gas-phase silylation Rh(MeCp)(chd) + SiH4 → Rh(SiH3)(chd) + MeCpH, MeCpH: 1-methylcyclopentadiene, chd: 1,3-cyclohexadiene
functional: r2SCAN-D4//ωB97X-D3(BJ)
remark: not checked against measurements; the saddle lies below the separated products; part of the path wasn't followed, so the barrier may be higher; a far lower saddle may exist
ΔH‡(298 K) relative to separated reactants on the singlet surface: 97.7 kJ/mol

WO(NH<sub>2</sub>)<sub>2</sub>F<sub>2</sub> + NH<sub>3</sub> → WO(NH<sub>2</sub>)<sub>3</sub>F + HF (gas-phase protonolysis)
functional: r2SCAN-D4//ωB97X-D3(BJ)
remark: the same calculation in ωB97M-V missed its lab check on activation energies; the saddle lies below the separated products
ΔH‡(298 K) relative to separated reactants on the singlet surface: 30.3 kJ/mol

gas-phase reaction of Sb(N(CH<sub>3</sub>)<sub>2</sub>)3 with SiH<sub>4</sub> to form Sb(N(CH<sub>3</sub>)<sub>2</sub>)2(SiH<sub>3</sub>) and HN(CH<sub>3</sub>)<sub>2</sub>
functional: PBE0-D3(BJ)//ωB97X-D3(BJ)
remark: not checked against measurements
ΔH‡(298 K) relative to separated reactants on the singlet surface: 96.7 kJ/mol

gas-phase abstraction Ti(N(CH3)2)2Cl2 + H → Ti(N(CH3)2)2Cl + HCl
functional: PBE0-D3(BJ)//ωB97X-D3(BJ)
remark: the same calculation in ωB97M-V missed its lab check on activation energies; a lower saddle may exist
H(TS) − H(separated reactants) at 298 K on the doublet (S = 1/2) surface: 37.4 kJ/mol

gas-phase protolysis Cu(hfac)(vtms) + HI → Cu(vtms)I + Hhfac, Hhfac: hexafluoroacetylacetone (enol), hfac: hexafluoroacetylacetonate, vtms: vinyltrimethylsilane, SiC5H12
functional: r2SCAN-D4//ωB97X-D3(BJ)
remark: the same calculation in ωB97M-V missed its lab check on activation energies; the saddle lies below the separated products
ΔH‡(298 K) relative to separated reactants on the singlet surface: 4.2 kJ/mol

protonolysis reaction RuF5 + (CH3)2NNH2 → Ru(CH3N(CH3)NH)F4 + HF in the gas phase
functional: PBE0-D3(BJ)//ωB97X-D3(BJ)
remark: the same calculation in ωB97M-V missed its lab check on activation energies
H(TS) − H(separated reactants) at 298 K on the doublet (S = 1/2) surface: -143.5 kJ/mol

the gas-phase protolysis TaI5 + CH3CH(CH3)OH → Ta(CH3CH(CH3)O)I4 + HI
functional: ωB97M-V//ωB97X-D3(BJ)
remark: this method missed its lab check on activation energies
ΔH‡(298 K) relative to separated reactants on the singlet surface: -18.5 kJ/mol

the gas-phase protolysis ScBr3 + CH3C(O)OH → Sc(CH3C(O)O)Br2 + HBr
functional: r2SCAN-D4//ωB97X-D3(BJ)
remark: the same calculation in ωB97M-V missed its lab check on activation energies; the saddle lies below the separated products
ΔH‡(298 K) relative to separated reactants on the singlet surface: -87.1 kJ/mol

gas-phase formation of Hf(SiCl<sub>3</sub>)Cl<sub>3</sub> and SiCl<sub>4</sub> from HfCl<sub>4</sub> and Si<sub>2</sub>Cl<sub>6</sub> by silylation
functional: PBE0-D3(BJ)//ωB97X-D3(BJ)
remark: not checked against measurements
ΔH‡(298 K) relative to separated reactants on the singlet surface: 173.2 kJ/mol

gas-phase protolysis RhCp(CO)2 + CH3C(O)OH → Rh(CH3C(O)O)(CO)2 + CpH
functional: ωB97M-V//ωB97X-D3(BJ)
remark: this method missed its lab check on activation energies; part of the path wasn't followed, so the barrier may be higher
ΔH‡(298 K) relative to separated reactants on the singlet surface: 94.8 kJ/mol

CuCl + GeH<sub>4</sub> → CuH + GeH<sub>3</sub>Cl (gas-phase ligand exchange)
functional: CCSD(T)//ωB97X-D3(BJ)
remark: not checked against measurements; the saddle lies below the separated products; its basis overbinds saddles with such heavy atoms, so the barrier is probably too low
ΔH‡(298 K) relative to separated reactants on the singlet surface: 6.0 kJ/mol

AlH(CH<sub>3</sub>)F + HF → AlHF<sub>2</sub> + CH<sub>4</sub> (gas-phase protonolysis)
functional: r2SCAN-D4//ωB97X-D3(BJ)
remark: the same calculation in ωB97M-V missed its lab check on activation energies
ΔH‡(298 K) relative to separated reactants on the singlet surface: -40.4 kJ/mol

HfCl<sub>4</sub> + CH<sub>3</sub>CH<sub>2</sub>OH → Hf(CH<sub>3</sub>CH<sub>2</sub>O)Cl<sub>3</sub> + HCl (gas-phase protonolysis)
functional: CCSD(T)//ωB97X-D3(BJ)
remark: the same calculation in ωB97M-V missed its lab check on activation energies; its basis overbinds saddles with such heavy atoms, so the barrier is probably too low
ΔH‡(298 K) relative to separated reactants on the singlet surface: -9.1 kJ/mol

gas-phase protolysis Ru(dmpd)2 + N2H4 → Ru(NH2NH)(dmpd) + Hdmpd, Hdmpd: 2,4-dimethyl-1,3-pentadiene, dmpd: 2,4-dimethylpentadienyl
functional: ωB97M-V//ωB97X-D3(BJ)
remark: this method missed its lab check on activation energies; the saddle lies below the separated products
ΔH‡(298 K) relative to separated reactants on the singlet surface: 71.2 kJ/mol

ScBr<sub>3</sub> + SiH<sub>2</sub>I<sub>2</sub> → ScBr<sub>2</sub>I + SiH<sub>2</sub>BrI (gas-phase ligand exchange)
functional: r2SCAN-D4//ωB97X-D3(BJ)
remark: not checked against measurements
ΔH‡(298 K) relative to separated reactants on the singlet surface: 10.2 kJ/mol

gas-phase reaction CpRu(CO)₂Et + PH<sub>3</sub> → Ru(C<sub>2</sub>H<sub>5</sub>)(PH<sub>2</sub>)(CO)<sub>2</sub> + cyclopentadiene
functional: ωB97M-V//ωB97X-D3(BJ)
remark: this method missed its lab check on activation energies; the saddle lies below the separated products
ΔH‡(298 K) relative to separated reactants on the singlet surface: 158.0 kJ/mol

Co(acac)2 + CH<sub>3</sub> → Co(CH<sub>3</sub>C(O)CHC(CH<sub>2</sub>)O)(acac) + CH<sub>4</sub> in the gas phase, acac: acetylacetonate
functional: PW6B95-D3(BJ)//ωB97X-D3(BJ)
remark: the same calculation in ωB97M-V missed its lab check on activation energies
activation enthalpy at 298 K (from separated reactants, quintet path): 28.3 kJ/mol

gas-phase protolysis MnCp2 + CH3OH → Mn(CH3O)Cp + CpH
functional: ωB97M-V//ωB97X-D3(BJ)
remark: this method missed its lab check on activation energies; the saddle lies below the separated products; a ground state's spin is unsure
activation enthalpy at 298 K (from separated reactants, sextet path): 29.8 kJ/mol

gas-phase CH<sub>3</sub>OH activation by Ir(CH<sub>2</sub>CHCH<sub>2</sub>)(CO)<sub>2</sub> through oxidative addition to yield IrH(CH<sub>2</sub>CHCH<sub>2</sub>)(CH<sub>3</sub>O)(CO)<sub>2</sub>
functional: PW6B95-D3(BJ)//ωB97X-D3(BJ)
remark: the same calculation in ωB97M-V missed its lab check on activation energies
ΔH‡(298 K) relative to separated reactants on the singlet surface: 141.5 kJ/mol

gas-phase ligand exchange Al(CH3CH(CH3)O)(CH3)2 + GeH4 → AlH(CH3CH(CH3)O)(CH3) + GeH3CH3
functional: PW6B95-D3(BJ)//ωB97X-D3(BJ)
remark: not checked against measurements
ΔH‡(298 K) relative to separated reactants on the singlet surface: 117.2 kJ/mol

Sn(CH<sub>2</sub>)(CH<sub>3</sub>)<sub>3</sub> + NH<sub>3</sub> abstraction channel of the gas-phase Sn(CH<sub>3</sub>)<sub>4</sub> + NH<sub>2</sub> reaction
functional: ωB97M-V//ωB97X-D3(BJ)
remark: this method missed its lab check on activation energies
H(TS) − H(separated reactants) at 298 K on the doublet (S = 1/2) surface: 34.7 kJ/mol

gas-phase protolysis Nb((CH3)3CN)(N(CH3)2)3 + N2H4 → Nb((CH3)3CN)(N(CH3)2)2(NH2NH) + HN(CH3)2
functional: r2SCAN-D4//ωB97X-D3(BJ)
remark: the same calculation in ωB97M-V missed its lab check on activation energies
ΔH‡(298 K) relative to separated reactants on the singlet surface: 0.0 kJ/mol

BH<sub>2</sub>CH<sub>3</sub> + SiH<sub>4</sub> → BH<sub>3</sub> + SiH<sub>3</sub>CH<sub>3</sub> (gas-phase ligand exchange)
functional: PW6B95-D3(BJ)//ωB97X-D3(BJ)
remark: not checked against measurements
ΔH‡(298 K) relative to separated reactants on the singlet surface: 60.2 kJ/mol

gas-phase silylation Ni(Me-amd)2 + SiH4 → Ni(Me-amd)(SiH3) + HMe-amd, HMe-amd: N,N'-dimethylacetamidine, Me-amd: N,N'-dimethylacetamidinate
functional: PW6B95-D3(BJ)//ωB97X-D3(BJ)
remark: not checked against measurements; the saddle lies below the separated products
transition-state enthalpy relative to the separated reactants at 298 K for the triplet pathway: 84.6 kJ/mol